amorphous SiO2 with 4.1 OH per nm², etch step (*O)2SiF(OH) + H2O(g) → (*O)SiF(OH)2 + *OH (H2O breaking the Si-O back bond), at a site where one Si atom starts bonded to F at 1.59, O at 1.59, O at 1.61, O at 1.63 Å, 1.45 nm² cell
functional: rev-vdW-DF2//r²SCAN+rVV10
remark: r2SCAN+rVV10 missed its lab check on barriers; one patch of a glass that a learned potential made; one site of one small amorphous model; the reference surface relaxed to a lower form; the surface is metastable, as it has a lower form
activation barrier (from the adsorbed state): 1.41 eV
transition-state energy (relative to the separated reactants): 0.69 eV
reverse barrier: 0.75 eV

H/Si(100)-(2×1) at one H per dimer atom, reaction SiH4 → SiH3* + H* (opening one of the surface's Si-Si bonds), 1.18 nm² supercell
functional: HSE06-D3(BJ)//r²SCAN+rVV10
remark: r2SCAN+rVV10 missed its lab check on barriers
activation barrier (from the adsorbed state): 2.30 eV
transition-state energy (relative to the separated reactants): 2.01 eV